Computed values

With DD-PBE0 on HSE06 geometries, we obtain for a vacancy–niobium defect pair (V_O–Nb_Hf) in monoclinic HfO₂ (charge -2, spin 1/2, on the O site with 4 Hf at a mean 2.20 Å, about C1 symmetry, nucleus: Hf with 6 O at 2.01 to 2.31 Å, 3.1 Å from the atom with the most spin) a site spin magnetisation (Voronoi-cell integration) of -0.024 electrons. With DFT-r2SCAN, we obtain for substitutional niobium (Nb_W) in W (Pm3̄n, #223) (most favorable crystallographically distinct site) a QTAIM atomic charge q(Nb) of 0.90 e, a Nb site moment, m(Nb) of 0 μB, a defect relaxation volume of 1.8 Å³ and a minimum Nb-W distance of 2.54 angstrom. With rev-vdW-DF2, we obtain for the step cyclo[CH(CH₃)CH₂N(CH₃)₂SiHO]* → SiHN(CH₂CH(CH₃)(O))(CH₃)₂* on the Ni(111) slab (remark: not checked against measurements) a reaction energy with each species adsorbed separately of 0.90 eV. With DFT-r2SCAN, we obtain for helium at an interstitial site (Heᵢ) in intermetallic NiAl (Pm3̄m, #221) (most favorable position, He surrounded by 1 Ni and 1 Al atoms) an energy quantum of the softest of the three localised helium vibrations with the host held fixed of 55 meV, a He vibrational energy ħω (middle of three modes, frozen host lattice) of 55 meV and a highest vibrational mode energy ħω of He (host atoms fixed) of 80 meV. Calculations on tin diffusion via vacancies in MoP (molybdenum phosphide) (P6̄m2, #187) (on the P sublattice, in a pair with one P vacancy) with RPBE on r2SCAN geometries (remark: not checked against measurements; activation energies built on it missed their lab check) yield a migration energy in the (001) plane of 2.06 eV, an upper bound on the migration barrier for three-dimensional diffusion of 3.68 eV and a maximum saddle-point energy of the dopant-moving jumps, with the lowest dopant–vacancy pair as zero of 2.06 eV. With HSE06-D3(BJ)//r2SCAN+rVV10 with a ωB97M-V cluster correction, we obtain for the etch step (*Si)SiI3 + HF(g) → *SiH + SiI3F(g) (HF breaking the last Si-Si back bond) on H-terminated Si(111) (one H per surface Si atom) (cell area 1.15 nm²) (remark: not checked against measurements) a binding energy of the reactant to the surface (negative if bound) of -0.18 eV, an energy of the separated products relative to the separated reactants of -0.64 eV, a ΔE (separated reactants → adsorbed products) of -1.13 eV and a desorption energy E_des of the volatile product of 0.49 eV. Calculations on a silicon–germanium defect pair (Si_La–Ge_La) in hexagonal La₂O₃ (charge -1, spin 1/2, about C1 symmetry, nucleus: Ge with 2 O at 1.91 to 1.95 Å, part of the defect and with the most spin) with r2SCAN on HSE06 geometries (remark: this charge is never the stable one; the isotropic part lacks core polarization) yield an a_iso(⁷³Ge) of 27.8 MHz and a ⁷³Ge anisotropic hf coupling A_aniso (A∥ = A_iso + 2A_aniso) of -27.0 MHz. Calculations on a rhenium-for-silicon substitution (Re_Si) in beta-Si₃N₄ (charge +2, spin 1/2, about Cs symmetry, nucleus: N with 2 Si at 1.78 to 1.80 Å and 1 Re at 1.84 Å, 1.84 Å from the atom with the most spin, mean of 2 alike) with DFT-HSE06 yield a l = 1 component of the spin population in the atom's PAW sphere of -0.006 electrons. With DFT-r2SCAN, we obtain for an O atom (bonded to 3 Ga; 2.74 Å from the defect) at an O vacancy (charge 0; the missing O was bonded to 3 Ga; nearest metals Ga at 1.4 Å, Ga at 1.5 Å, Ga at 2.8 Å, Ga at 3.2 Å and Ga at 3.3 Å) in amorphous Ga2O3 (remark: such values missed their lab check; a learned potential made the glass) a ¹⁷O quadrupolar coupling constant C_Q of 6.07 MHz and a quadrupole asymmetry parameter η of 0.35. Calculations on the reaction O-Ge(OMe)3* + Se(SiMe3)2 → O-Ge(OMe)2(Se(SiMe3))* + SiMe3(OMe) (ligand swap with a co-reactant; following O-H* + Ge(OMe)4 → O-Ge(OMe)3* + MeOH; the grafted Ge is bonded to one O of the surface) on (101) face of α-cristobalite (SiO₂) bearing 4.9 single silanols (≡Si–OH) per square nanometre (cell area 1.63 nm²) with r2SCAN+rVV10 yield a TS bond length of the new Ge-Se bond of 2.48 angstrom, a TS bond length of the new Si-O bond of 2.02 angstrom, a TS bond length of the scissile Se-Si bond of 2.51 angstrom and a TS bond length of the scissile Ge-O bond of 1.93 angstrom. Calculations on an In atom (bonded to 5 O and 1 H; to 5 O without the defect; 1.92 Å from the defect) at interstitial H (charge -1; as H on metal; nearest metals Zn at 1.9 Å, In at 1.9 Å, Zn at 1.9 Å, Zn at 3.2 Å and Zn at 3.2 Å) in a-In-Zn-O (cation ratio In:Zn = 1:2) with HSE06 on r2SCAN geometries (remark: such values missed their lab check, which had only other elements; a learned potential made the glass; usually not the lowest form at this charge; includes a lasting rearrangement of the glass) yield an indium-115 quadrupolar coupling C_Q of 297 MHz. With DD-PBE0 on r2SCAN geometries, we obtain for interstitially incorporated Co in amorphous Ta₂O₅ (most stable site in each amorphous cell, cell-averaged) (remark: not checked against measurements; a learned potential made the glass; charge or spin leaves the guest in some cells; an electronic state is unsure) an E(+1/0) - E_VBM of 4.71 eV. With RPBE ΔSCF on r2SCAN+rVV10 geometries, we obtain for a Cl atom (in Cl3W; bonded to W, and to Ir of the surface; one of 2 alike) of the adsorbed product of the step WCl4* → WCl3* + Cl* (earlier: WCl5 dissociates at its bond to Cl) on bare Ir(111) slab (0.98 nm⁻² coverage) (remark: not checked against measurements; the product may have lower forms) a Cl 2p3/2 binding energy shift relative to Cl bonded to H in gas-phase HCl (work function of the adsorbate-free surface added) of -3.23 eV. With transition-state theory on r2SCAN+rVV10, we obtain for one HCl molecule in amorphous SiCN:H dielectric whose H atomic fraction is 21% (represented by Si₄₆N₃₂C₂₆H₂₈) (at one cell's bottleneck, in a ring of 10 Si, 6 C and 4 N atoms, centred 1.77 Å from the nearest atom of the undisturbed glass, closest contact H to H 1.42 Å) (remark: not checked against measurements; the glass is a bond-switching model; for the intact gas, which may also react with the glass; uncertain by an order of magnitude or more; a real film may be far more permeable) a log₁₀[P/(mol m⁻¹ s⁻¹ Pa⁻¹)] (that cell, dilute gas, 200 °C) of -24.6 and a log₁₀[P/(mol m⁻¹ s⁻¹ Pa⁻¹)] (that cell, dilute gas, 400 °C) of -21.7. With RPBE on rescaled r2SCAN geometries, we obtain for iodine at an interstitial site (Iᵢ) in HfN (hafnium nitride) (Fm3̄m, #225) (most stable configuration, I on the site of a displaced N atom, 6 Hf and 12 N neighboring I, host N left off lattice positions, I from HI with H₂ evolution) (remark: not checked against measurements; the lowest interstitial has a host atom off its site, which may take a high barrier to reach; the small cell strains the interstitial, raising its energy) an E_sol (no ZPE) of 13.66 eV and an energy of solution corrected for zero-point vibrations using r2SCAN frequencies of 13.70 eV. With ωB97M-V without VV10//ωB97X-D3(BJ), we obtain for gaseous Si(OMe)3(dmp) (name: (3-dimethylaminopropyl)trimethoxysilane) a dipole moment of 0.39 D.